With HSE06@PBE, we obtain for ordered Na₀.₅Li₀.₅IrO₂ (P2/m, #10) a computed band gap of 2.93 eV.
With PBEsol, we obtain for rock-salt ZnS (Fm-3m) an electronic density of states near the Fermi level (within about 0.2 eV) of 0.133 states/eV per atom and a relative energy E_rel vs. the P63mc (form 1) polymorph of 268.3 meV atom⁻¹.